First-principles data

Q: What does r²SCAN+rVV10 give for the reaction GaCl3(g) + H* → GaCl2* + HCl(g) (exchange with a surface group; the two bonds swap partners) at a surface Ge atom on hydrogen-covered germanium (111) surface (cell cross-section 1.25 nm² parallel to the surface)?
A: The d(Ga–Ge) at the TS (bond formed) is 2.60 Å, the d(Cl–H) at the TS (bond formed) is 1.65 Å, the R(Ge-H) in the transition-state geometry, bond broken is 1.90 Å, the R(Ga-Cl) in the transition-state geometry, bond broken is 2.39 Å and the lower limit of the transition-state imaginary frequency is 778 cm⁻¹.